{"compound": "Ta3N5 (amorphous)", "system": "reaction Ta-N + H2S → Ta-SH + H-N of one molecule with one Ta-N bond, at one 1.94 Å bond picked for a low product, with the attacked Ta bonded to 5 N, and the leaving N to 3 Ta at angles of 100° and 102° to the bond", "method": "r2SCAN+rVV10", "remark": "a learned potential made the glass; the molecule falls apart with no barrier; the attacked bond doesn't fully break", "computed zone-center band gap of the reacted supercell [eV]": 1.63}
{"compound": "low-density a-SiO2", "system": "reaction Si-O + NH3 → Si-NH2 + H-O of one molecule with one Si-O bond, at one 1.61 Å bond picked as typical, with the attacked Si bonded to 4 O, and the leaving O to 2 Si at an angle of 146° to the bond", "method": "PBE0-D3(BJ) on r2SCAN+rVV10 geometries", "remark": "the glass is a bond-switching model; the starting state may be no true minimum", "computed Γ-point electronic gap of the cell in the initial state (molecule in place, not yet reacted) [eV]": 6.63}
{"compound": "amorphous Si:H at 10 at.% H concentration (cell composition H12Si108)", "system": "reaction Si-Si + HCl → Si-Cl + H-Si of one molecule with one Si-Si bond, at one 2.29 Å bond picked as typical, with the attacked Si bonded to 1 H and 3 Si, and the leaving Si to 4 Si at angles of 103°, 113° and 123° to the bond", "method": "PBE0-D3(BJ) on r2SCAN+rVV10 geometries", "remark": "a learned potential made the glass", "computed band gap E_g at Γ of the pristine host (no molecule present) [eV]": 2.23, "computed Γ-point electronic gap of the cell in the initial state (molecule in place, not yet reacted) [eV]": 2.19}
{"compound": "HfSiO4 (amorphous)", "system": "reaction Hf-O + CH3OH → Hf-OCH3 + H-O of one molecule with one Hf-O bond, at one 2.02 Å bond picked as typical, with the attacked Hf bonded to 6 O, and the leaving O to 3 Hf at angles of 113° and 147° to the bond", "method": "PBE0-D3(BJ) on r2SCAN+rVV10 geometries", "remark": "a learned potential made the glass; the attacked bond doesn't fully break", "computed band gap E_g at Γ for the transition structure [eV]": 6.81, "computed zone-center band gap of the reacted supercell [eV]": 6.46}
{"compound": "Hf2Si2O5N2 (amorphous)", "system": "reaction Si-O + HBr → Si-Br + H-O of one molecule with one Si-O bond, at one 1.64 Å bond picked for a low transition state, with the attacked Si bonded to 4 O, and the leaving O to 2 Si at an angle of 135° to the bond", "method": "PBE0-D3(BJ) on r2SCAN+rVV10 geometries", "remark": "a learned potential made the glass", "computed band gap E_g at Γ of the pristine host (no molecule present) [eV]": 4.85}
{"compound": "LaAlO3 (amorphous)", "system": "reaction Al-O + HF → Al-F + H-O of one molecule with one Al-O bond, at one 1.76 Å bond picked for a low transition state, with the attacked Al bonded to 4 O, and the leaving O to 1 Al and 3 La at angles of 84°, 123° and 131° to the bond", "method": "PBE0-D3(BJ) on r2SCAN+rVV10 geometries", "remark": "a learned potential made the glass", "computed band gap E_g at Γ of the pristine host (no molecule present) [eV]": 5.87}
{"compound": "amorphous MgSiO3", "system": "reaction Mg-O + HCl → Mg-Cl + H-O of one molecule with one Mg-O bond, at one 3.71 Å bond picked for a low transition state, with the attacked Mg bonded to 5 O, and the leaving O to 2 Si and 1 Mg at angles of 66°, 116° and 143° to the bond", "method": "PBE0-D3(BJ) on r2SCAN+rVV10 geometries", "remark": "a learned potential made the glass", "computed band gap E_g at Γ of the pristine host (no molecule present) [eV]": 6.10}
{"compound": "amorphous La2Hf2O7", "system": "reaction La-O + H2O → La-OH + H-O of one molecule with one La-O bond, at one 2.5 Å bond picked for a low product, with the attacked La bonded to 7 O, and the leaving O to 2 Hf and 1 La at angles of 105° and 108° to the bond", "method": "PBE0-D3(BJ) on r2SCAN+rVV10 geometries", "remark": "a learned potential made the glass; the attacked bond doesn't fully break", "computed band gap E_g at Γ for the transition structure [eV]": 5.84, "computed zone-center band gap of the reacted supercell [eV]": 6.11}